formula & space group & system & theory & remark & result & experimental value \\
\hline
hexagonal ReB2 (10-10) surface & - & - & r²SCAN & - & work function 4.7 eV & - \\
ordered RuTe0.25Se1.75 & P2_1 & - & r2SCAN+rVV10 & - & magnetic moment 0.0 Bohr magnetons per atom & - \\
ScHf8TiN12 & C2/m & (132) surface, slab: large & RPBE & - & RPBE-calculated hydrogen adsorption energy ΔE_H* -0.12 eV & - \\
PdAuRe2N4 & P-3m1 & - & r²SCAN & - & G 126 GPa; Young modulus 328 GPa & - \\
Ca5Mn4FeO10 & C2/m & - & r2SCAN+U & - & mean atomic volume 12 Å^3/atom & - \\
LiLa2LuSi2O8F2 & P2_1 & - & r²SCAN & - & crystal density 5.54 g/cm3; decomposition energy (negative if stable) 40 meV per atom; cohesive energy of the solid 6.51 eV atom⁻¹ & - \\
Ca5Sn2As6 & C2/m & - & r²SCAN & - & lowest antisite pair formation energy 1.86 eV & - \\
BaMg3GeBiI & P-3m1 & - & r2SCAN+rVV10 & - & crystal density 4.65 g/cm3; decomposition energy (negative if stable) 56 meV per atom; cohesive energy of the solid 3.07 eV atom⁻¹ & - \\
BeTi(AsO4)2 & I-4 & neutral O vacancy, O-rich & HSE06 & - & E_form 1.8 eV & - \\
orthorhombic LaYO3 & Pnma & - & HSE06 & - & calculated bandgap energy 6.3 eV & - \\
SmYGe2 & Pmn2_1 & - & r²SCAN & - & mean atomic volume 23 Å^3/atom & - \\
Zn2SiS4 & I-42m & - & HSE06 & - & magnetic moment 0.0 Bohr magnetons per atom & - \\
B3AsO6 & P212121 & - & r2SCAN+rVV10 & - & magnetic moment 0.0 Bohr magnetons per atom & - \\
WSe2 & P63/mmc & (0001) surface & r2SCAN+rVV10 & - & semilocal ionisation potential IP = E_vac − EV 4.83 eV; semi-local DFT electron affinity (EA) 3.96 eV & ionisation energy 5.3 eV ((0001) face, photoemission); WSe2 (P63/mmc): electron affinity 4 eV (n-type) \\
OsIrSiP7 & P2_1 & - & r²SCAN & - & G 116 GPa; Young modulus 282 GPa & - \\
Cu16B15PSe16S16 & P1 & - & r2SCANh & - & mean atomic volume 16 Å^3/atom & - \\
K12Mg11AlTe12SCl11 & P1 & - & r2SCAN+rVV10 & - & crystal density 3.15 g/cm3; decomposition energy (negative if stable) 27 meV per atom; cohesive energy of the solid 3.31 eV atom⁻¹ & - \\
Ba2Ag5Ga3 & P-4m2 & - & r²SCAN & - & mean atomic volume 24 Å^3/atom & - \\
UReB4 & P-3m1 & - & r²SCAN & the magnetic order is undecided & largest atomic magnetic moment 1.06 μB; magnetization 0.00 T; magnitude of the spin polarisation of the Fermi-level density of states 0.00 %; magnetic energy difference ΔE = E_other − EFM (lowest-energy other order) -0.9 meV per magnetic atom & - \\
CsGaSe2-mC64 & C2/c & - & HSE06 & - & formation energy from the elements -1.1 eV atom⁻¹ & - \\
RbLaO2 (10-17) surface & R-3m & - & r²SCAN & - & γ_surf 0.5 J m⁻² & - \\
EuAg7GaSn3Te4Se8 & P1 & - & r2SCAN+rVV10 & the magnetic order is undecided & magnetic moment 0.3 Bohr magnetons per atom & - \\
TaN & P6_3/mmc & - & r²SCAN & - & magnetic moment 0.0 Bohr magnetons per atom & - \\
K2Ba5Nb8O26 & Cm & - & r²SCAN & - & crystal density 5.44 g/cm3; decomposition energy (negative if stable) 30 meV per atom; cohesive energy of the solid 6.39 eV atom⁻¹ & - \\
Be2TeSe & Pna21 & - & derived from a search for surface states (r2SCAN+rVV10) & may differ on a face or cut of like energy & surface band gap as a percentage of the bulk gap at the semi-local level 93 % & - \\
AgCuIn2Te2Se2 & C2 & - & r2SCAN+rVV10 & - & bulk modulus K 53 GPa & - \\
KNb12C8Se8 & P3m1 & - & r²SCAN & - & crystal density 5.91 g/cm3; decomposition energy (negative if stable) 40 meV per atom; cohesive energy of the solid 6.32 eV atom⁻¹; density of states at the Fermi level 0.19 per eV per atom & - \\
Ir2Si & Pnma & - & r²SCAN & - & mean atomic volume 13 Å^3/atom & - \\
Ni2GeO4 & Pnma & - & r2SCAN+U & - & G 72 GPa; Young modulus 186 GPa & - \\
YBi4 & R-3m & - & r²SCAN & - & calculated bandgap energy 0.0 eV & - \\
Bi3In5O12 & I4_1cd & NSP calculation & r2SCANh & - & calculated Eg^dir 3.86 eV; crystal density 7.84 g/cm3 & - \\
Ba2CaTeO6 (111) surface & Fm-3m & - & r²SCAN & - & γ_surf 1.2 J m⁻² & - \\